DFT results

crystal, symmetry, functional, remark, result
hcp iron, -, "PBEsol, harmonic", relaxed again to a c axis 13% shorter than its try's, "lowest Γ-point optical phonon frequency (PBEsol, negative if imaginary) 249 cm⁻¹; GGA-PBEsol frequency of the top Gamma-point phonon excluding the LO shift 340 cm⁻¹; lowest cell-doubling zone-boundary phonon frequency from PBEsol (imaginary frequencies given as negative) 173 cm⁻¹; most negative imaginary-mode wavenumber calculated with the PBEsol functional (0 if none) 0 cm⁻¹; maximum phonon frequency (PBEsol) 344 cm⁻¹; PBEsol mean phonon frequency ⟨ω⟩ 260 cm⁻¹"
Fe3Ni, P4/mmm, "PBEsol, harmonic", -, "lowest Γ-point optical phonon frequency (PBEsol, negative if imaginary) 161 cm⁻¹; GGA-PBEsol frequency of the top Gamma-point phonon excluding the LO shift 313 cm⁻¹; lowest cell-doubling zone-boundary phonon frequency from PBEsol (imaginary frequencies given as negative) -129 cm⁻¹; most negative imaginary-mode wavenumber calculated with the PBEsol functional (0 if none) -129 cm⁻¹; maximum phonon frequency (PBEsol) 313 cm⁻¹"
ordered Hf0.5Zr2.5N2, C2/m, "PBEsol, harmonic", -, "lowest Γ-point optical phonon frequency (PBEsol, negative if imaginary) 132 cm⁻¹; GGA-PBEsol frequency of the top Gamma-point phonon excluding the LO shift 550 cm⁻¹; lowest cell-doubling zone-boundary phonon frequency from PBEsol (imaginary frequencies given as negative) 36 cm⁻¹; most negative imaginary-mode wavenumber calculated with the PBEsol functional (0 if none) 0 cm⁻¹; maximum phonon frequency (PBEsol) 563 cm⁻¹; PBEsol mean phonon frequency ⟨ω⟩ 304 cm⁻¹"
V3GeN, Cmcm, "PBEsol, harmonic", -, "lowest Γ-point optical phonon frequency (PBEsol, negative if imaginary) 135 cm⁻¹; GGA-PBEsol frequency of the top Gamma-point phonon excluding the LO shift 684 cm⁻¹; lowest cell-doubling zone-boundary phonon frequency from PBEsol (imaginary frequencies given as negative) -56 cm⁻¹; most negative imaginary-mode wavenumber calculated with the PBEsol functional (0 if none) -56 cm⁻¹; maximum phonon frequency (PBEsol) 685 cm⁻¹"
LaTiSbO6, P312, "PBEsol, harmonic", -, "lowest Γ-point optical phonon frequency (PBEsol, negative if imaginary) 103 cm⁻¹; GGA-PBEsol frequency of the top Gamma-point phonon excluding the LO shift 657 cm⁻¹; lowest cell-doubling zone-boundary phonon frequency from PBEsol (imaginary frequencies given as negative) 9 cm⁻¹; most negative imaginary-mode wavenumber calculated with the PBEsol functional (0 if none) 0 cm⁻¹; maximum phonon frequency (PBEsol) 689 cm⁻¹; PBEsol mean phonon frequency ⟨ω⟩ 351 cm⁻¹"
ordered BaZr0.875Ti0.125O3, Pm-3m, "PBEsol, harmonic", -, "lowest Γ-point optical phonon frequency (PBEsol, negative if imaginary) -71 cm⁻¹; GGA-PBEsol frequency of the top Gamma-point phonon excluding the LO shift 812 cm⁻¹; lowest cell-doubling zone-boundary phonon frequency from PBEsol (imaginary frequencies given as negative) -63 cm⁻¹; most negative imaginary-mode wavenumber calculated with the PBEsol functional (0 if none) -71 cm⁻¹; maximum phonon frequency (PBEsol) 812 cm⁻¹"